ordered Hf0.5Zr0.5O2 (Pc), defect pair of a C-on-O substitution and a F-on-O substitution, polar orthorhombic phase, Hf and Zr in alternate (001) planes, charge 0, spin 1/2, on the O site with 1 Hf and 2 Zr at a mean 2.11 Å and the O site with 2 Hf and 2 Zr at a mean 2.19 Å, about C1 symmetry, nucleus: F with 2 Zr at 2.20 to 2.28 Å, 1 Hf at 2.26 Å and 1 O at 2.44 Å, part of the defect, 2.82 Å from the atom with the most spin by PBEsol on HSE06 geometries (remark: this charge is never the stable one; in a test radical the isotropic part was over 25% off the all-electron value) -> ¹⁹F isotropic hyperfine interaction A_iso -4.75 MHz, axial component b of the fluorine-19 hyperfine interaction (A∥ = a_iso + 2b) 2.32 MHz